| compound | system | method | remark | shortest bond from adsorbate Al to surface Ru [Å] |
|---|---|---|---|---|
| Al(NMe2)3 adsorbed on Ru(0001), with a full layer of H in fcc hollows | coverage 0.99 per nm², intact | rev-vdW-DF2 | a bond of the surface opens | 2.65 |